Calculations on bcc W Σ3(111)[1-10] STGB (interstitial C at the boundary) (one C atom per 0.17 nm² of boundary, pulled along its normal at 0 K with the lateral lattice held, 30-site bicrystal 4.5 Å across at its narrowest with boundaries 14 Å apart, strain counted from the clean bicrystal's length, tension positive) with RPBE (remark: not fully relaxed; a rearranged structure's, as it has already given way in part) yield a normal stress σn (ε = 27%) of 28.7 GPa. With PBEsol, we obtain for Re substituting for Mo at the Σ9 (114)[1-10] symmetric tilt grain boundary in bcc Mo (one Re atom per 0.21 nm² of boundary, pulled along its normal at 0 K with the lateral lattice held, 36-site bicrystal 4.5 Å across at its narrowest with boundaries 14 Å apart, strain counted from the clean bicrystal's length, tension positive) a normal stress σn (ε = 0%) of 1.0 GPa, a normal stress σn (ε = 3%) of 11.6 GPa, a normal stress σn (ε = 6%) of 20.2 GPa, a normal stress σn (ε = 9%) of 27.0 GPa, a normal stress σn (ε = 12%) of 31.7 GPa and a normal stress σn (ε = 13.5%) of 33.2 GPa. With PBEsol, we obtain for a perfect crystal of fcc Cu (pulled normal to (113) at 0 K with the lateral lattice held and no shear, in its smallest cell, which allows no slip, tension positive) a normal stress σn (ε = 0%) of 0.1 GPa, a normal stress σn (ε = 3%) of 6.3 GPa, a normal stress σn (ε = 6%) of 11.1 GPa, a normal stress σn (ε = 9%) of 15.0 GPa, a normal stress σn (ε = 12%) of 18.1 GPa and a normal stress σn (ε = 15%) of 20.4 GPa.